DFT results

According to PBE0-D3(BJ)//ωB97X-D3(BJ), the dissociation of gaseous RuBr into Ru and Br atoms (remark: not checked against measurements; an atom's spin-orbit lowering may be too small) has a bond dissociation energy at 0 K of 3.24 eV. According to r2SCAN+rVV10, a free-standing (011) film of 8 cation layers cut from polar orthorhombic (Pca21) HfO2 (polar axis c, with 1 × (O replaced by N on the positive face and H⁺ added on the negative face) per 37 Å² cell) (remark: not checked against measurements) has a mean bond length of O bound to 2 cations (at the polarization's negative face) of 2.05 Å, a mean Bader charge of O bound to 2 cations (at the polarization's negative face) of -1.31 e, a mean bond length of O bound to 3 cations (at the polarization's negative face) of 2.11 Å, a mean Bader charge of O bound to 3 cations (at the polarization's negative face) of -1.31 e, a mean bond length of OH bound to 2 cations (at the polarization's negative face) of 2.19 Å and a mean Bader charge of OH bound to 2 cations (at the polarization's negative face) of -0.71 e. At the ωB97M-V//ωB97X-D3(BJ) level, gaseous MoH2F2 (name: difluorodihydridomolybdenum) (remark: not checked against measurements; a ground state's spin is unsure) shows a vertical ionization energy of 9.52 eV, an adiabatic ionization energy (the cation is rearranged) of 8.88 eV, a vertical electron affinity of 1.11 eV, an adiabatic electron affinity of 1.41 eV and an anion vertical detachment energy of 2.22 eV. According to DFT (PBEsol), Cl substituting for Al at the (211) twin boundary in θ-CuAl2 (one solute atom per 0.74 nm²) (remark: not checked against measurements; the solute relaxes over 1 Å off that site) has a segregation energy from a substitutional site in bulk CuAl2 (negative if bound) (most stable site) of -0.79 eV. According to HISS, oxygen vacancy near the a-HfO₂/a-InGaZnO₄ interface (6.5 Å into the amorphous InGaZnO4 from interface 2, at a site bonded to 1 Ga + 1 In + 1 Zn) (remark: one site in one model; a metastable level in HSE06; the same calculation in HSE06 missed its lab check) has a transition level above valence band of amorphous InGaZnO4 (+1/0) of 2.27 eV. At the PBE0-D3(BJ) level, the gas-phase reaction In(nBu)Cl2 → InCl2 + nBu (remark: not checked against measurements) shows a bond dissociation enthalpy at 298 K of 240.4 kJ/mol and a reaction entropy at 298 K and 1 bar of 185 J/(mol K). According to DFT (r2SCAN), F trapped at a vacancy of Si in TiSi2 [Fddd] (F next to 2 Ti and 1 Si) has a Bader charge of F of -0.80 e and a Bader volume of F of 10.6 Å³. At the HSE06 on r2SCAN geometries level, an O atom (neighbours Zn at 1.83 Å (which has 3 O), Ga at 1.93 Å (5 O), In at 2.07 Å (5 O); 2.55 Å from the defect) at interstitial H (charge -1; as H on metal; nearest metals Zn at 1.7 Å, Ga at 1.8 Å, In at 2.6 Å, Ga at 3.2 Å and Zn at 3.2 Å) in In-Ga-Zn oxide (amorphous, 3:1:2 metal atomic ratio) (remark: such values missed their lab check; a learned potential made the glass; usually not the lowest form at this charge) shows a quadrupole coupling C_Q of ¹⁷O of 4.06 MHz and a field-gradient asymmetry η of 0.23. At the rev-vdW-DF2//r2SCAN+rVV10 level, the reaction C2H2(g) → C2H2* (addition to dangling bonds; one C atom bonds to the bare site) at a bare C atom on otherwise H-covered 4H-SiC(0001̄) (a neighbouring C bears H, 0.98 nm² cell) (remark: not checked against measurements) shows an adsorption energy before reaction (negative if bound) of -0.23 eV and a reaction energy (from the separated reactants to the product) of -1.28 eV. At the ωB97M-V//ωB97X-D3(BJ) level, the formation of the GeBr⁺/Cl⁻ ion pair in electron collisions with free GeClBr molecules (remark: not checked against measurements) shows a thermochemical threshold energy at 0 K of 7.69 eV. According to HSE06 on r2SCAN+rVV10 geometries, a free-standing (100) film of 6 cation layers cut from polar orthorhombic (Pca21) Hf0.5Zr0.5O2 (polar axis c, Hf and Zr in alternate planes, with 1 HF taken up on each face per 26 Å² cell) (remark: not checked against measurements; sensitive to the arrangement of H; the k-mesh can miss a band edge) has an electron affinity (from the bulk band edge, polarization's positive face) of 3.06 eV and an electron affinity (from the bulk band edge, polarization's negative face) of 3.28 eV. At the ωB97M-V//ωB97X-D3(BJ) level, gaseous MoI4 (name: molybdenum tetraiodide) shows a Mo 4d share of the orbital emptied by vertical ionization of 56 %, a I 5p share of the orbital emptied by vertical ionization of 43 % and a root-mean-square radius of the orbital emptied by vertical ionization of 2.1 Å. According to transition-state theory on rev-vdW-DF2//r2SCAN+rVV10, the reaction [CHO2]* + Hf(NMe2)4 → NMe2* + [CHO2]Hf(NMe2)3* (Hf(NMe2)4 = tetrakis(dimethylamido)hafnium) at a full inhibitor layer of HCOOH (bound by HCOOH → CHO2* + ½ H2; 7.6 per nm²) on clean Ru(0001) (1.57 nm² cell, gas at 10 Pa) (remark: not checked against measurements; an inhibitor lifts off the surface, over an unknown barrier; includes a rearrangement of the surface; with estimated vibrations) has a log10 of the rate constant of the reaction from the adsorbed state in s⁻¹ (250 °C) of -12.3. At the DFT (r2SCAN) level, an In atom (bonded to 6 O; 3.62 Å from the defect) at an O vacancy (charge +2; the missing O was bonded to 2 In and 1 Ga; nearest metals In at 2.5 Å, In at 2.6 Å, Ga at 2.9 Å, Ga at 3.1 Å and In at 3.5 Å) in In-Ga-O in the amorphous phase (In:Ga at. ratio 3:1) (remark: not checked against measurements; a learned potential made the glass; without the cell's charged background, about 0.2 eV higher per unit of positive charge; with the core hole its sign may differ) shows an initial-state In 1s binding-energy shift (relative to its element's mean in the defect-free film) of 0.42 eV and an initial-state In 1s binding-energy shift (relative to the same atom without the defect) of 0.23 eV. At the DFT (PBEsol) level, polar orthorhombic (Pca21) ZrO2 with Si on 6.25% of the cation sites ((001) film at -1% biaxial strain, one quasi-random Zr30Si2O64 cell) (remark: not checked against measurements) shows a lattice constant a of 5.237 Å, a lattice constant b of 4.988 Å and a lattice constant c of 5.081 Å. According to transition-state theory on HSE06-D3(BJ)//r2SCAN+rVV10 with a ωB97M-V cluster correction, the etch step (*O)2SiF2 + CF4(g) → (*O)SiF3 + *OCF3 (CF4 breaking the Si-O back bond; once the site has reacted with 1 HF) on (101)-oriented SiO₂ in the alpha-cristobalite phase with 4.9 surface F atoms per nm² (1.63 nm² cell) (remark: r2SCAN+rVV10 missed its lab check on barriers) has a log10 of the rate of crossing the barrier in s⁻¹ (from the gas at 1 Torr, per free site, 25 °C) of -56.0, a log10 of the rate of crossing the barrier in s⁻¹ (from the gas at 1 Torr, per free site, 250 °C) of -31.3, a log10 of the rate of crossing the barrier in s⁻¹ (from the gas at 1 Torr, per free site, 600 °C) of -17.9, a log10 of the rate constant of crossing the barrier in s⁻¹ (from the adsorbed state, 25 °C) of -48.0 and a log10 of the rate constant of crossing the barrier in s⁻¹ (from the adsorbed state, 250 °C) of -22.5. According to PBE0-D3(BJ)/SMD//B3LYP-D4, the Si–N bond-breaking reaction between H₃PO₄ and Si(NH₂)₂F-NHSiH₃ (silicon nitride in the cluster approximation) under aqueous conditions (no further explicit waters, etchant at 1 mol/L, associative path) (remark: this method missed its lab check) has a Gibbs energy of the product complex relative to the separated reactants (25 °C) of -69.8 kJ/mol. At the HSE06 on r2SCAN geometries level, an O atom (neighbours Ga at 1.84 Å (which has 3 O), Zn at 1.88 Å (4 O), In at 2.15 Å (6 O), In at 2.61 Å (7 O); 2.95 Å from the defect) at an O vacancy (charge +1; the missing O was bonded to 1 In, 2 Ga and 1 Zn; nearest metals Ga at 1.8 Å, Ga at 1.9 Å, In at 2.7 Å, Zn at 2.9 Å and Zn at 3.7 Å) in reduced-density amorphous InGaZnO₄ (ρ = 5.24 g cm⁻³) (remark: not checked against measurements; a learned potential made the glass; this form is never the stable one in HSE06) shows an isotropic ¹⁷O hyperfine coupling of -48.0 MHz, a principal ¹⁷O hyperfine value (smallest in size) of -36.5 MHz, a principal ¹⁷O hyperfine value (middle in size) of -36.6 MHz and a principal ¹⁷O hyperfine value (largest in size) of -71.1 MHz. At the CCSD(T)//ωB97X-D3(BJ) level, the gas-phase dissociative electron attachment e⁻ + BCl2(NEtMe) → BCl2⁻ + NEtMe (remark: not checked against measurements) shows a thermochemical threshold energy at 0 K of 3.96 eV. According to r2SCAN+rVV10, a free-standing (0001) film of 4 cation layers cut from layered hexagonal (P63/mmc) GaN (indexed on a 3.3 × 3.3 × 4.7 Å cell, bare) (remark: not checked against measurements) has an effective coordination number in cation layer 1 (counted from the face with the higher vacuum level) of 3.4, an effective coordination number in cation layer 2 (counted from the face with the higher vacuum level) of 3.5, an effective coordination number in cation layer 3 (counted from the face with the higher vacuum level) of 3.5 and an effective coordination number in cation layer 4 (counted from the face with the higher vacuum level) of 3.4. At the DFT (r2SCAN) level, Cu on Ga's site near the interface of amorphous Al2O3 on amorphous InGaZnO4 (1.9 Å into the amorphous InGaZnO4 from interface 1) (remark: one site in one model; the glass itself may hold the carrier; an unsure charge correction; the same calculation in HSE06 missed its lab check) shows a transition level above valence band of amorphous InGaZnO4 (0/-1) of 0.91 eV. At the DFT (r2SCAN) level, pseudomorphic AlAs on GaAs(001) (interface 2) (remark: the same calculation in HSE06 missed its lab check) shows a valence band offset (VBM of GaAs less that of AlAs) of 0.52 eV. According to RPBE, an asymmetric Σ3 (774)//(558) tilt boundary about [11̄0] in BCC Nb (remark: the same calculation in r2SCAN missed its lab check; may depend on the cell's size) has a grain boundary energy of 1.188 J/m². At the HSE06 on r2SCAN+rVV10 geometries level, an unsupported monoclinic θ-Al₂O₃(001) film (C2/m, 7 cation layers) (indexed on a 11.8 × 2.9 × 5.6 Å cell, bare) (remark: this method missed its lab check; the k-mesh can miss a band edge) shows an ionisation energy (from the bulk band edge, face with the higher vacuum level) of 11.02 eV and an ionisation energy (from the bulk band edge, face with the lower vacuum level) of 9.21 eV.